Calculations on Gd2H4S [R-3m, No. 166] (temperature: 300, mass of: H, mass: 16.0) with Boltzmann equation in the hybrid HSE06, with H's mass set to 16 (remark: without scattering by spins) yield a κL along b at 300 K (BTE, HSE06, one element's mass modified) of 6.23 W/m-K and a c-axis κL at 300 K (HSE06, phonon BTE, one element's mass modified) of 5.29 W/m-K.
Calculations on SnAu3P7 [P21/m, No. 11] (temperature: 300, mass of: P, mass: 137.0) with Boltzmann equation in the hybrid HSE06, with P's mass set to 137 (remark: k-mesh untested) yield a κL along b at 300 K (BTE, HSE06, one element's mass modified) of 1.51 W/m-K and a c-axis κL at 300 K (HSE06, phonon BTE, one element's mass modified) of 1.71 W/m-K.